Simulation summary

[r²SCAN] cadmium thioaluminate (CdAl2S4) (space group P-42m), same cell size and shape as MgAl2S4: min. optical phonon freq. at Γ (imag. as negative) = 84.76 1/cm